r2SCAN on HSE06 geometries run on wurtzite ZnO [P63mc], F on O's site next to a vacancy of Zn, charge +1, spin 1, about Cs symmetry, nucleus: O with 4 Zn at 1.95 to 1.98 Å, 3.03 Å from the atom with the most spin, mean of 2 alike finished: eQV_zz/h at the ¹⁷O nucleus = -0.67 MHz, atomic spin population (Voronoi partitioning) = 0.039 electrons
r2SCAN run on amorphous InZnO_x (In/Zn = 2/1), O atom (bonded to 3 In and 1 Zn; 3.95 Å from the defect) at interstitial H (charge +1; as a hydroxyl; nearest metals In at 2.6 Å, In at 2.6 Å, Zn at 2.7 Å, Zn at 2.8 Å and Zn at 3.0 Å) (remark: not checked against measurements; a learned potential made the glass; includes a lasting rearrangement of the glass; without the cell's charged background, about 0.2 eV higher per unit of positive charge; with the core hole its sign may differ) finished: initial-state contribution to the O 1s binding energy shift from the average over O atoms in the defect-free film = 0.17 eV, O 1s binding energy shift in the initial-state approximation, relative to the same atom without the defect = -0.05 eV
a collision-limit estimate on r2SCAN-D4//PBE0-D3(BJ) run on the gas-phase reaction Hf(NMe2)3(dmp) → Hf(NMe2)3 + dmp, dmp: 3-dimethylaminopropyl (remark: not checked against measurements) finished: log10 of the upper limit to the high-pressure-limit rate constant (s⁻¹) at 200 °C = -14.6, log10 of the upper limit to the high-pressure-limit rate constant (s⁻¹) at 300 °C = -8.2, log10 of the upper limit to the high-pressure-limit rate constant (s⁻¹) at 400 °C = -3.8
rev-vdW-DF2 run on the reaction RuO(CH2CHCH2)* → RuO* + CH2CHCH2* on Ru(0001) (remark: this method missed its lab check) finished: activation energy (Ea) relative to the adsorbed reactant state = 0.73 eV
r2SCAN run on alpha-quartz SiO2 [P3221], C on O's site next to C on Si's site, charge 0 finished: average Bader charge of 2 O atoms 1.9 Å from the defect center = -1.40 e, Q_Si (Bader, single atom at r = 2.0 Å from the defect centre) = 3.13 e, Q_O (Bader, single atom at r = 2.1 Å from the defect centre) = -1.42 e, Q_O (Bader, single atom at r = 2.7 Å from the defect centre) = -1.62 e, Q_O (Bader, single atom at r = 3.0 Å from the defect centre) = -1.62 e, Q_Si (Bader, single atom at r = 3.1 Å from the defect centre) = 3.22 e
PBEsol on r2SCAN+rVV10 geometries run on freestanding (010) film of orthorhombic TiO2 (brookite, space group Pbca) with a thickness of 6 cation layers, indices defined for lattice constants 9.2, 5.4, 5.1 Å, nothing adsorbed (remark: not checked against measurements) finished: surface energy γ (mean of both faces) = 0.95 J/m^2, magnitude of the vacuum-level offset between the two faces = 0.00 eV
r2SCAN+rVV10 run on La/Nb co-substituted Pca2₁ HfO2 (La on 12.5% of cation sites, Nb on 12.5% of cation sites), stress-free, one SQS (Hf24La4Nb4O64), homogeneous switching, polar layers become spacers and spacers become polar (remark: not checked against measurements) finished: ferroelectric switching energy barrier = 25.4 meV per formula unit, energy of the polarization-reversed state with respect to the starting state, for a fixed dopant arrangement = -13.8 meV per formula unit, Psp (half the switching charge along c) = 49.5 μC/cm²
rev-vdW-DF2 run on SiH2 adsorbed on tetragonal MoSi2(110) with mixed Mo/Si termination finished: net QTAIM charge on the adsorbate = -0.37 e, Δφ on adsorption at 1.25 nm² per adsorbate = -0.03 eV, top harmonic vibrational frequency of the adsorbed species = 2135 cm-1
r2SCAN on HSE06 geometries run on zinc-blende SiGe, vacancy on the Ge sublattice, an ordered alloy, charge -2, spin 1, about D2d symmetry, nucleus: Ge with 4 Si at 2.40 to 2.43 Å, 2.43 Å from the atom with the most spin, mean of 8 alike (remark: a lower, rearranged state exists; the state is in doubt) finished: atomic spin population (Voronoi partitioning) = 0.020 electrons
PBE0-D3(BJ)//ωB97X-D3(BJ) run on the gas-phase dissociative ionization e⁻ + CF3CHFCHF2 → CF3CHFCHF + F⁺ + 2 e⁻, parent molecule: 1,1,1,2,3,3-hexafluoropropane finished: thermochemical threshold at 0 K = 22.25 eV
CCSD(T)//PBE0-D3(BJ) run on gas-phase reaction cyclo[CH2CH2CH2CH2CH2CH2CHCH] → cyclo[CH2CH2CH2CHCHCH2CHCH] + H2 (remark: not checked against measurements) finished: enthalpy of reaction at 298 K = 106.9 kJ mol⁻¹
r2SCAN + T-matrix and Boltzmann transport run on beta-trisilicon tetranitride, interstitial H atom, q = +1, defect density 1×10²⁰ cm⁻³, without phonon-carrier scattering (remark: this method missed its lab check on dopants that give free carriers; the defect's scattering is probably a little low; this method makes the pure crystal's conductivity far too high) finished: mean phonon relaxation rate due to defect scattering at 2 THz = 0.070 ns⁻¹, mean phonon relaxation rate due to defect scattering at 3 THz = 0.44 ns⁻¹, mean phonon relaxation rate due to defect scattering at 4 THz = 1.4 ns⁻¹, mean phonon relaxation rate due to defect scattering at 6 THz = 9.4 ns⁻¹, mean phonon relaxation rate due to defect scattering at 8 THz = 15 ns⁻¹, mean phonon relaxation rate due to defect scattering at 12 THz = 36 ns⁻¹